| Formula | Symmetry | Case | Functional | Remark | Result |
|---|---|---|---|---|---|
| YRuIrGa2 | I-4m2 | - | r²SCAN | - | Vzz(Ir) 26.7 ×10²¹ V/m²; quadrupole asymmetry parameter for iridium 0.00; Ir NQCC (absolute value) 527 MHz; maximum iridium nuclear quadrupole resonance (NQR) frequency 263 MHz |
| Al2BiP | I-42d | - | r2SCAN and r2SCAN+rVV10 | signs depend on the cell's orientation | electronic contribution to the Pockels coefficient r41 1.33 pm/V; electronic contribution to the Pockels coefficient r63 1.33 pm/V |
| pseudowollastonite-type barium metagermanate | - | Co-for-Ge substitution (CoGe), 8f site at (0.12, 0.46, 0.25) | r2SCAN with HSE06 band edges | - | ZPL for capture of a valence-band hole (initial charge state -1) 2.73 eV; dFC (hole capture, initial charge state -1) 0.96 eV; mean energy of the phonons coupled to hole capture by a centre of charge -1 58 meV; lower bound on the HR factor for hole capture at charge -1 16.4; classical NMP hole-capture barrier (initial charge state -1) 0.81 eV; luminescence band maximum for radiative capture of a hole by the defect with charge -1 1.77 eV |
| CdZnSe2 | I-42d | - | r2SCAN+rVV10 and r2SCAN | - | polaron-renormalised hole mass 0.80 m_0 |
| Cu2MgSiSe2S2 | Fmm2 | - | r²SCAN | - | root-mean-square displacement of silicon atoms along a at 298 K 0.088 Å; square root of the b-axis mean-square displacement of Si at 298 K 0.088 Å; rms vibrational amplitude of silicon in the c direction at 298 K 0.085 Å; root-mean-square displacement of selenium atoms along a at 298 K 0.101 Å; square root of the b-axis mean-square displacement of Se at 298 K 0.095 Å; rms vibrational amplitude of selenium in the c direction at 298 K 0.096 Å |
| La2HfPt4Si3 | P-4m2 | - | r²SCAN | - | Vzz(Hf) 18.6 ×10²¹ V/m² |
| 2D heterostructure PbBi2Te4/ZrSeS | - | - | r2SCAN+rVV10 with HSE06 band edges | - | CBM of PbBi2Te4 relative to ZrSeS -0.281 eV |
| Hf2ZrNi2AuZn3 | Amm2 | - | r²SCAN | - | Vzz(Au) 17.2 ×10²¹ V/m²; quadrupole asymmetry parameter for gold 0.12; Au NQCC (absolute value) 228 MHz; maximum gold nuclear quadrupole resonance (NQR) frequency 114 MHz |
| glassy Hf16.67Si16.67O66.67 | - | Cr-for-Hf substitution (CrHf), avg. over sites | HSE06 | this method failed its lab check; a learned potential made the glass | effective correlation energy U_eff at q = 0 1.29 eV; effective correlation energy U_eff at q = -1 2.21 eV |
| ScVTe2O8 | P21/c | vanadium on the Te site, 4e position (0.35, 0.74, 0.28), grown under conditions most conducive to this defect | r2SCAN+rVV10 with HSE06 band edges | - | energy of defect formation with the Fermi level at the gap centre 1.47 eV |
| La2Pd4AuGe3 | P-4m2 | - | r²SCAN | - | Vzz(Au) 14.9 ×10²¹ V/m²; quadrupole asymmetry parameter for gold 0.00 |
| Na2ZnSn2S6 | Fdd2 | - | r2SCAN+rVV10 | - | root-mean-square displacement of tin atoms along a at 298 K 0.108 Å; square root of the b-axis mean-square displacement of Sn at 298 K 0.121 Å; rms vibrational amplitude of tin in the c direction at 298 K 0.135 Å; root-mean-square displacement of sulfur atoms along a at 298 K 0.133 Å; square root of the b-axis mean-square displacement of S at 298 K 0.138 Å; rms vibrational amplitude of sulfur in the c direction at 298 K 0.141 Å |
| SnSiP3 | Pnma | conduction electrons | HSE06+SOC | - | Seebeck coefficient (1e+18 cm⁻³ doping, 300 K) 1 μV K⁻¹; Seebeck coefficient (1e+19 cm⁻³ doping, 300 K) 1 μV K⁻¹ |
| L10-ordered MnIr | - | - | r²SCAN | - | Vzz(Ir) 12.5 ×10²¹ V/m²; quadrupole asymmetry parameter for iridium 0.00 |
| BiCu2NpO2S2 | P4mm | - | r²SCAN | - | mean atomic volume 16 Å3/atom |
| MnP-type iron(III) phosphide | - | - | r2SCAN+SOC | - | Fe orbital moment for magnetization along the b axis 0.020 μ_B; orbital magnetic moment of iron with spins along the a axis 0.024 μ_B |